Computed values

DFT (r2SCAN) run on CuCd2TeO6 [No. 12] finished: b-axis hole mass m_h,b = 1.7 m_e, hole effective mass at 7 degrees from the crystallographic c direction = 1.9 m_e, effective mass of holes at 7° to the bc-plane normal = 22 m_e
r2SCAN+rVV10 run on C12H18O4 [No. 9] finished: hole effective mass at 17° from the c* axis = 50 m_e
r2SCAN+U run on Ba2La2NiTe2O12 [No. 148] finished: ab-plane hole mass = 3.9 m_e, hole mass parallel to the c-axis = 22 m_e
r2SCAN+rVV10 run on C6H20N2O8P2 [No. 14] finished: b-axis hole mass m_h,b = 3.1 m_e, m_h* at 24° from [101] = 20 m_e, m_h* at 11° from [10−1] = 32 m_e
r2SCAN+rVV10 run on BaMnS2 [No. 62] finished: m_h* (∥ a) = 0.85 m_e, b-axis hole mass m_h,b = 8.6 m_e, hole mass parallel to the c-axis = 13 m_e
DFT (r2SCAN) run on Cd2P2O7·2H2O [No. 2] finished: effective mass of holes at 9° to the bc-plane normal = 6.8 m_e, hole effective mass at 19° from the c* axis = 14 m_e
r2SCAN+rVV10 run on CsNa2SbBr6 [No. 146] finished: ab-plane hole mass = 9.0 m_e, hole mass parallel to the c-axis = 13 m_e
DFT (r2SCAN) run on CaAsO2I [No. 11] finished: b-axis hole mass m_h,b = 0.93 m_e, hole effective mass at 8° from the a axis = 1.8 m_e, hole effective mass at 8° from the c* axis = 8.8 m_e
DFT (r2SCAN) run on K2Se2O7 [C2/c] finished: b-axis hole mass m_h,b = 13 m_e, hole mass parallel to the c-axis = 18 m_e
r2SCAN+rVV10 run on Rb2As3 [Fmmm] finished: b-axis hole mass m_h,b = 0.39 m_e, m_h* (∥ a) = 0.72 m_e, hole mass parallel to the c-axis = 1.4 m_e
DFT (r2SCAN) run on Ca2VO3(AsO4) [No. 8] finished: b-axis hole mass m_h,b = 2.8 m_e, hole effective mass at 5 degrees from the crystallographic c direction = 3.4 m_e, effective mass of holes at 5° to the bc-plane normal = 10 m_e
r2SCAN+rVV10 run on Sr5PoSe4 [No. 87] finished: ab-plane hole mass = 0.81 m_e, hole mass parallel to the c-axis = 0.87 m_e
r2SCAN+rVV10 run on VSeCl [No. 12] finished: hole effective mass at 24° from the c* axis = 2.4 m_e, m_h* at 4° from [10−1] = 4.6 m_e, b-axis hole mass m_h,b = 8.6 m_e
DFT (r2SCAN) run on Hf2Pt2InBi [No. 122] finished: ab-plane hole mass = 0.69 m_e, hole mass parallel to the c-axis = 0.70 m_e
r2SCAN+U run on UCmO4 [R-3m] finished: ab-plane hole mass = 3.0 m_e, hole mass parallel to the c-axis = 11 m_e
r2SCAN+rVV10 run on CsKIBr [No. 160] finished: ab-plane hole mass = 2.6 m_e, hole mass parallel to the c-axis = 19 m_e